Simulation summary

CoNi2Al2, (001) film, about 7 Å thick (on the ordered crystal's own axes) by PBEsol+SOC -> computed energy band gap 0.00 eV
HfPdZn2 intermetallic (F-43m) by DFT (LDA) -> computed energy band gap 0.00 eV
ZnO (I4/m), (110) surface, 11.6 Å film by DFT (LDA) -> computed energy band gap 1.39 eV; vs expt.: bulk ZnO (phase not stated): band gap = 3.37 eV (intrinsic ZnO)
gallium carbide (Ga13C2) (R-3m) by DFT-PBEsol -> computed energy band gap 0.00 eV